We ran r2SCAN on hexagonal Mn5Si3 and found that its compression modulus is 147 GPa.